{"formula": "InAl2N3", "sg": "P-3m1", "case": "+3% uniaxial strain along [1-100], other dimensions held", "xc": "HSE06", "calculated band gap [eV]": 3.49}
{"formula": "LaCuO", "sg": "P4/nmm", "case": "on the lattice of LaAuO", "xc": "r2SCAN", "remark": "without LO-TO splitting", "top optical phonon [cm-1]": 437}
{"formula": "Sr6ZrSe8", "sg": "Fm-3m", "xc": "r2SCAN", "lowest optical phonon at the zone centre (negative if imaginary) [cm⁻¹]": 60.83, "mean lattice thermal conductivity at 300 K [W/(m K)]": 3.294, "mean lattice thermal conductivity at 300 K with a single isotope of each element [W/(m K)]": 3.349}
{"formula": "Cu3Au-type MnNi3", "case": "+2% uniaxial strain along [001]", "xc": "HSE06", "remark": "without LO-TO splitting", "top optical phonon [cm-1]": 290}
{"formula": "Cd6TeSe5", "sg": "Cm", "xc": "HSE06", "density [g/cm³]": 5.521, "mean distance to the nearest neighbour [Å]": 2.672, "lattice constant a [Å]": 21.68, "lattice constant b [Å]": 4.395, "lattice constant c [Å]": 7.609, "β of the conventional cell [°]": 96.71}
{"formula": "NaAlPo2", "sg": "I4/mcm", "xc": "r2SCAN", "energy of formation [eV/atom]": -0.60}
{"formula": "LiBSe2", "sg": "I-42d", "case": "at 4.5 GPa", "xc": "r2SCAN", "lattice constant a [Å]": 5.584, "lattice constant c [Å]": 8.525, "density [g/cm³]": 4.390, "mean distance to the nearest neighbour [Å]": 2.154, "shortest distance from Li to its first shell of neighbours [Å]": 2.472, "longest distance from Li to its first shell of neighbours [Å]": 2.472}
{"formula": "VGa", "sg": "Cmcm", "case": "+1.5% biaxial strain in the (001) plane", "xc": "HSE06", "density of states within about 0.2 eV of the Fermi level [states/eV per atom]": 0.246, "mean Fermi velocity [10⁵ m/s]": 4.752}
{"formula": "MoNi2Ga", "sg": "P4/mmm", "xc": "HSE06", "remark": "doubtful", "mean Fermi velocity [10⁵ m/s]": 5.306}
{"formula": "TaW2Mo", "sg": "Pm", "xc": "PBEsol", "volume [Å³/atom]": 16.0}
{"formula": "SrZnPdGe2", "sg": "I-4m2", "case": "on the lattice of SrMgPdGe2", "xc": "HSE06", "density of states within about 0.2 eV of the Fermi level [states/eV per atom]": 0.293}
{"formula": "Sc2S2Te", "sg": "Immm", "xc": "M08-HX", "calculated smallest direct gap [eV]": 4.629}
{"formula": "CoNiAg4", "sg": "P4/mmm", "case": "on the lattice of CoNiCu4", "xc": "r2SCAN+rVV10", "density of states within about 0.2 eV of the Fermi level [states/eV per atom]": 0.397, "spin polarisation near the Fermi level [%]": -25.33, "largest spin moment on one atom [μB]": 1.674}
{"formula": "Sr2AgAuO4", "sg": "C2/m", "xc": "PBEsol", "lowest optical phonon at the zone centre (negative if imaginary) [cm⁻¹]": 67.82, "mean electronic relative permittivity": 6.447, "long-wavelength refractive index (mean over directions)": 2.539}
{"formula": "indium vanadate", "sg": "Cmcm", "case": "+1.5% biaxial strain in the (100) plane, other dimensions held", "xc": "r2SCAN", "mean distance to the nearest neighbour [Å]": 1.780, "shortest distance from O to its first shell of neighbours [Å]": 1.661, "longest distance from O to its first shell of neighbours [Å]": 1.779}
{"formula": "RuCoAl", "sg": "Cmcm", "xc": "PET-OMat-S (machine-learned potential)", "energy of formation [eV/atom]": -0.20}
{"formula": "Pt4Hg", "sg": "R-3m", "xc": "r2SCAN", "lowest optical phonon at the zone centre (negative if imaginary) [cm⁻¹]": 35.34}
{"formula": "RbKAuAs", "sg": "P21/m", "case": "-1.5% biaxial strain in the (010) plane", "xc": "r2SCAN", "volume [Å³/atom]": 30.8}
{"formula": "Zr2Cu2GeSiAs2", "sg": "P-4m2", "xc": "PBEsol", "remark": "without LO-TO splitting", "top optical phonon [cm-1]": 301}
{"formula": "KAgO2", "sg": "Cmcm", "xc": "TASK", "calculated band gap [eV]": 1.56}
{"formula": "Mg4S3Te", "sg": "Cm", "xc": "PET-OMat-S (machine-learned potential)", "remark": "without LO-TO splitting", "top optical phonon [cm-1]": 332}
{"formula": "SnGe7Si4", "sg": "P1", "case": "+0.8% biaxial strain in the (001) plane", "xc": "PBEsol", "remark": "doubtful: the gap is so narrow that the bands may be crossed or inverted", "calculated band gap [eV]": 0.08}
{"formula": "Ti2Sn2Te3SSe4", "sg": "P1", "case": "+3.6% shear strain between [010] and [001]", "xc": "PBEsol0", "calculated smallest direct gap [eV]": 1.741}
{"formula": "CoMoN2", "sg": "P63/mmc", "xc": "PBEsol", "calculated band gap [eV]": 0.00}